Simulation summary

compound  symmetry  system  functional  remark  result
PbFeMn2  P4/mmm  -  hybrid DFT (HSE06)  -  density of states within about 0.4 eV of the Fermi energy 0.279 states/eV per atom; spin polarization P close to the Fermi level -4.37 %; largest local spin magnetic moment μ_spin 4.392 μ_B
BaCa2SeO6  R-3  +2% biaxial strain in the (0001) plane, other dimensions held  r2SCAN+D4  -  mean clamped-ion dielectric constant 3.546; n∞ (orientational average) 1.883; birefringence n∥ − n⊥ relative to the optic axis -0.010
GaAgSc  Imm2  -  WC  -  density of states within about 0.4 eV of the Fermi energy 0.590 states/eV per atom
CaRu2SiP  I4mm  on the lattice of SrRu2SiP  DFT-PBEsol  -  electron-phonon resistivity at 300 K 25.5 μΩ cm
SrTeF6  C2/m  -  PET-MAD-S 1.6 (machine-learned potential)  -  V/N 20.9 Å³ per atom
C3FN  P21/m  -  HSE06+D3  -  lowest optical-branch frequency at the BZ center (negative for an imaginary mode) 44.12 cm-1
TaAsO5  P4/nmm  on the lattice of TaPO5  DFT-PBEsol  -  theoretical smallest direct gap 4.312 eV
NiIrYP2  I-4m2  -  DFT-PBEsol  -  elastic stiffness coefficient c33 281.6 GPa; elastic stiffness coefficient c44 82.08 GPa; Drude plasma energy ħω_p averaged over directions 3.922 eV; ħω_p,ab 3.212 eV; Drude plasma frequency for light polarized along c 5.053 eV; product of resistivity and electron mean free path, averaged over directions 13.50 10⁻¹⁶ Ω m²
PdTeO4  C2/c  -  DFT-PBEsol  -  Debye temperature (elastic) 258.8 K
AlSc3GaN5  P1  -  DFT-PBEsol  -  V/N 12.8 Å³ per atom
ZnCdMg4O6  P-3m1  -  DFT-PBEsol  doubtful: the result may have an error that comes from the set-up or the analysis  lattice thermal conductivity at room temperature, averaged over x, y and z 8.466 W/m·K; lattice contribution to the c-axis thermal conductivity at room temperature 4.923 W/m·K; mean κ_lat of the monoisotopic crystal at room temperature 8.717 W/m·K
Ru2LiB2  P4/mbm  -  PBEsol+DMFT  -  theoretical band gap 0.00 eV